DFT results

formula & space group & theory & birefringence at 589 nm (if below the direct band gap) & refractive index at 589 nm (for photon energies below the direct gap) \\
\hline
AsCa$_4$Cl$_5$ & R$\bar{3}$m, #166 & r2SCAN with independent particles and HSE06's gap, at 589 nm & 0.017 & 2.00 \\
Tc4O11F6 & P-1 & r2SCAN+rVV10 with independent particles and HSE06's gap, at 589 nm & 0.433 & 2.41 \\
Ge3N4 & P31c & r2SCAN with independent particles and HSE06's gap, at 589 nm & 0.008 & 2.14 \\
CdBr$_2$ (cadmium dibromide) & P6$_3$mc, #186 & r2SCAN+rVV10 with independent particles and HSE06's gap, at 589 nm & 0.031 & 2.05 \\
Ta$_3$N$_5$ (tritantalum pentanitride) & Cmcm, #63 & r2SCAN with independent particles and HSE06's gap, at 589 nm & 0.174 & 3.21 \\
BaHgO$_2$ & P6$_3$22, #182 & r2SCAN with independent particles and HSE06's gap, at 589 nm & 0.200 & 2.05 \\
beta-trilithium tantalate & - & r2SCAN+rVV10 with independent particles and HSE06's gap, at 589 nm & 0.036 & 1.94 \\
Tc3O8F5 & P-1 & r2SCAN+rVV10 with independent particles and HSE06's gap, at 589 nm & 0.356 & 2.35 \\
Cl$_4$FSb & I$\bar{4}$, #82 & r2SCAN+rVV10 with independent particles and HSE06's gap, at 589 nm & 0.129 & 1.82 \\
Al$_2$K$_2$O$_7$Sb$_2$ & P$\bar{3}$m1, #164 & r2SCAN with independent particles and HSE06's gap, at 589 nm & 0.074 & 1.80 \\
HfK$_4$Te$_4$ & Pnma, #62 & r2SCAN+rVV10 with independent particles and HSE06's gap, at 589 nm & 0.021 & 2.26 \\
SnTaNF4 & P4 & r2SCAN with independent particles and HSE06's gap, at 589 nm & 0.441 & 1.96 \\